DFT results

formula & case & method & remark & result \\
\hline
H2 adsorbed on Mo(110), with half a layer of O in threefold hollows (2×1) & coverage 0.89 per nm², intact & r2SCAN+rVV10 & - & q$_{ads}$ (Bader, net) -0.12 e; Φ(with adsorbate) − Φ(without adsorbate) -0.08 eV \\
cyclo[CCH2CH2CCHCH2CH2CH] adsorbed on Ir(211) & - & rev-vdW-DF2 & - & total net Bader charge summed over the adsorbate atoms -0.33 e; change in work function due to adsorption of one adsorbate per 1.09 nm² -0.95 eV; highest harmonic vibrational frequency of the adsorbate 3001 1/cm \\
Mo(NtBu)2(NMe2)2 adsorbed on hydroxylated monoclinic ZrO2(-111), with 4.5 bridging OH per nm² & coverage 0.56 × 10¹⁴ cm⁻², molecular state & r2SCAN+rVV10 & a bond of the surface opens & q$_{ads}$ (Bader, net) 0.07 e; shift in the local vacuum level above the surface upon adsorption -0.60 eV \\
adsorbed NF$_{3}$ on CH$_{3}$-terminated amorphous SiO$_{2}$, with 4.1 CH$_{3}$ per nm² bonded to surface Si & coverage 0.69 × 10¹⁴ cm⁻², molecular state & r2SCAN+rVV10 & one small patch, and a learned potential made the glass; at best metastable, as a reacted form is lower in r2SCAN+rVV10 & q$_{ads}$ (Bader, net) -0.02 e; shift in the local vacuum level above the surface upon adsorption 0.01 eV \\